Crystal  Space group  Case  Method  Remark  Result
rhombohedral YNi$_2$Zn  R$\bar{3}$m, rhombohedral  -  BLYP  -  density of states within about 0.2 eV of the Fermi level 0.604 states/eV per atom; mean Fermi velocity 3.992 10⁵ m/s
rhombohedral Ga$_3$AlN$_2$As$_2$  R3m, rhombohedral  lattice parameters set to Ga$_3$AlN$_2$P$_2$ values  r2SCAN meta-GGA  -  lowest optical phonon at the zone centre (negative if imaginary) 50.89 cm⁻¹
rhombohedral Hg$_3$Sn$_2$Se$_2$Te$_3$  R3m, rhombohedral  -  DFT (PBEsol)  -  density 8.575 g/cm³; mean distance to the nearest neighbour 2.938 Å; lattice constant a 4.244 Å; lattice constant c 51.40 Å; mean distance from the Hg site to its 6 nearest neighbours 2.962 Å
monoclinic CoNiTe$_4$  P2$_1$/c, monoclinic  -  r2SCAN meta-GGA  -  volume 21 Å³/atom
tetragonal Mg$_4$Cd$_3$O$_7$  I4/mmm, tetragonal  -  AM05  doubtful: it includes the strain energy of another functional's geometry  energy of formation -2.0 eV/atom
double perovskite La$_2$FeCoO$_6$  R$\bar{3}$, rhombohedral  -  r2SCAN meta-GGA  -  lowest optical phonon at the zone centre (negative if imaginary) 54.73 cm⁻¹
monoclinic Sr$_2$SnI$_6$  C2/m, monoclinic  +1.5% equibiaxial strain in (001)  rVV10  -  calculated smallest direct gap 2.359 eV
tetragonal Al$_2$CTe  I$\bar{4}$2d, tetragonal  -  r2SCAN meta-GGA  without LO-TO splitting  top optical phonon 713 cm-1
tetragonal Mg$_2$Sc$_2$Cu  I4/mmm, tetragonal  uniaxial strain ε = -1% along [100]  HSE06 hybrid DFT  -  volume 21 Å³/atom
orthorhombic Zr$_2$TiGeO$_8$  Pmmm, orthorhombic  -  r²SCAN+SOC  doubtful: the cell and its end members may not have kept one structure  energy of mixing from Zr3GeO8 and Ti3GeO8 in the Pmmm structure 49.08 meV/atom
monoclinic Rh$_3$P$_3$I$_4$Cl$_2$  Cm, monoclinic  -  M08-HX  -  calculated band gap 3.5 eV
monoclinic PbSi$_4$GeC$_4$  Cm, monoclinic  -  DFT (PBEsol)  -  density of states within about 0.2 eV of the Fermi level 0.132 states/eV per atom; shear modulus (Hill average) 83.29 GPa; Young's modulus (Hill average) 211.2 GPa; Poisson's ratio (Hill average) 0.268; longitudinal speed of sound in a polycrystal 6.931 km/s; transverse speed of sound in a polycrystal 3.903 km/s